Q: What does DFT-r2SCAN give for tetragonal In$_{4}$Mg$_{4}$Sn (I4/mmm)?
A: The average Bader charge of Mg is 1.35 e, the average Bader charge of In is -0.96 e and the average Bader charge of Sn is -1.55 e.

Task: estimate the r²SCAN+rVV10 result for monoclinic PaRb$_{2}$Te$_{4}$Tl (P2/m).
Answer: average Bader charge of Rb 0.78 e, average Bader charge of Tl 0.43 e, average Bader charge of Pa 1.91 e and average Bader charge of Te -0.98 e